1. SSe3Zn4 (P-43m): r2SCAN meta-GGA mean on site force constant (Zn) 102 N/m, mean on site force constant (Se) 146 N/m, mean on site force constant (S) 140 N/m
2. Ba2H3NO6 (P-62m): r2SCAN meta-GGA largest longitudinal e 0.20 C/m², largest longitudinal d 6.0 pC/N, largest shear d 12.1 pC/N, size of hydrostatic d 0.0 pC/N, largest longitudinal g 83.8 mV m/N, largest thickness coupling k2 0.7 %
3. Pb2Bi2Se5 (P-3m1): r2SCAN + SOC (remark: The undoped crystal's own electrons and holes change the coefficient by 10 μV/K or more up to 10¹⁸ per cm³ at 300 K, up to 10¹⁹ at 600 K and up to 10²⁰ at 900 K, and the second set's often at heavier doping and lower temperature too. Those values hang on the gap, and on giving electrons and holes the same relaxation time. r2SCAN usually makes a gap too narrow. HSE06 gives these bands a gap of 0.30 eV) undoped Seebeck coefficient with scattering by density of states (300 K) -197 μV/K, undoped Seebeck coefficient with scattering by density of states (600 K) -138 μV/K, undoped Seebeck coefficient with scattering by density of states (900 K) -100 μV/K
4. F13Hf2K5 (C2/m): r2SCAN meta-GGA mean on site force constant (K) 52 N/m, mean on site force constant (Hf) 491 N/m, mean on site force constant (F) 111 N/m
5. Cl2NbSe2 (P-1): r2SCAN + SOC (remark: The undoped crystal's own electrons and holes change the coefficient by 10 μV/K or more up to 10¹⁸ per cm³ at 900 K, and the second set's often at heavier doping and lower temperature too. Those values hang on the gap, and on giving electrons and holes the same relaxation time. r2SCAN usually makes a gap too narrow. HSE06 gives these bands a gap of 1.87 eV) undoped Seebeck coefficient (600 K) -322 μV/K, undoped Seebeck coefficient (900 K) -260 μV/K
6. Ag2CaS4Ti (I-42m): r2SCAN meta-GGA strongest Raman line 376 cm-1, strongest Raman line percent of area 40, strongest Raman line efficiency 3000 ×10⁻⁹ per cm per sr, total Raman efficiency 7500 ×10⁻⁹ per cm per sr, mean electronic permittivity 6.45
7. Al2CaO6Si (Cc): r2SCAN meta-GGA mean phonon frequency (Ca) 230 cm-1, mean phonon frequency (Al) 447 cm-1, mean phonon frequency (Si) 589 cm-1, mean phonon frequency (O) 512 cm-1
8. BCu2InSe4 (I-4): HSE06 + SOC undoped conductivity over relaxation time (a, 900 K) 0.00023 ×10¹⁸ per Ω m s, undoped conductivity over relaxation time (c, 900 K) 0.00020 ×10¹⁸ per Ω m s
9. F6NiSrZn (P-31c), at a temperature of 300 K: r2SCAN+U frequency below which heat is carried (50%) 52 cm-1, frequency below which heat is carried (90%) 127 cm-1
10. BaCaMgP2 (Cmc21), electron transport: r2SCAN + SOC Seebeck coefficient at 600 K (doping 1e+18 per cm³) -498 μV/K, Seebeck coefficient at 600 K (doping 1e+19 per cm³) -303 μV/K, Seebeck coefficient at 600 K (doping 1e+20 per cm³) -135 μV/K, Seebeck coefficient at 600 K (doping 1e+21 per cm³) -63 μV/K
11. HgAs2O6 (P-31m): r2SCAN meta-GGA mean phonon frequency (Hg) 82 cm-1, mean phonon frequency (As) 312 cm-1, mean phonon frequency (O) 501 cm-1
12. AgBa2P (R-3m), at a temperature of 300 K: r2SCAN+rVV10 lattice thermal conductivity within one 100 nm grain (a) 1.0 W/(m K), lattice thermal conductivity within one 100 nm grain (b) 1.0 W/(m K), lattice thermal conductivity within one 100 nm grain (c) 0.78 W/(m K)